Calculated properties

alpha-tungsten monoboride (space group I4_1/amd), (110) slab, 6.6 Å thick layer / rev-vdW-DF2 / vacuum work function: 4.97 eV
Hg2GeO4 (space group Fddd), sheet, 1 layer / PBE+D3(BJ) / IP: 6.84 eV